DFT results

Calculations on Cs2Mn3Te4 (Ibam) with LC-ωPBE (remark: not the ground state) yield a computed max. energy gap near E_F of 6.539 eV, a computed HOMO-LUMO gap of 6.539 eV and a maximum atom-resolved spin moment of 4.676 μB.